Simulation summary

tetragonal Cu$_{2}$MgSnTe$_{4}$ [I$\bar{4}$] by r²SCAN+rVV10 => vibrational Helmholtz energy A$_{vib}$ at 50 K 23 meV/atom, vibrational Helmholtz energy A$_{vib}$ at 100 K 16 meV/atom, vibrational Helmholtz energy A$_{vib}$ at 200 K -10 meV/atom, vibrational Helmholtz energy A$_{vib}$ at 298 K -47 meV/atom, vibrational Helmholtz energy A$_{vib}$ at 600 K -206 meV/atom, vibrational Helmholtz energy A$_{vib}$ at 1000 K -477 meV/atom